compound	method	remark	result
Pt2Ge3(100)/bcc W(110) junction, coincidence cell 2	r2SCAN+rVV10	-	separation work 3.53 J/m^2; shortest nearest-neighbor distance across the interface 2.55 Å; ΔΦ (Pt2Ge3 relative to W) -0.155 eV
Fm-3m GeTe(100) on F-43m ZnS(110)	r2SCAN+rVV10	-	separation work 0.359 J/m^2; shortest nearest-neighbor distance across the interface 2.48 Å; interface dipole -0.653 eV
cubic ZnS(110)/ZrSe3(001) junction	r2SCAN+rVV10	-	separation work 0.337 J/m^2; shortest nearest-neighbor distance across the interface 3.02 Å; interface dipole 0.746 eV
TiAl(001)/PdTe2(0001) junction	r2SCAN+rVV10	-	separation work 2.98 J/m^2; shortest nearest-neighbor distance across the interface 2.68 Å; ΔΦ (TiAl relative to PdTe2) -0.198 eV
HfSe3(001)/trigonal Si3N4(10-10) junction	r2SCAN+rVV10	-	separation work 0.695 J/m^2; shortest nearest-neighbor distance across the interface 2.34 Å; interface dipole -0.389 eV
hexagonal Co(0001)/MoSi2(101) junction	r2SCAN+rVV10	-	separation work 4.16 J/m^2; shortest nearest-neighbor distance across the interface 2.18 Å; ΔΦ (Co relative to MoSi2) 0.0948 eV
Fm-3m Au(111) on I-4 ZnAl2Se4(001)	r2SCAN+rVV10	this method failed a lab check: work of separation	separation work 0.862 J/m^2
ScB12(110)/MgO(100) junction	r2SCAN+rVV10	this method failed a lab check: work of separation	separation work 1.08 J/m^2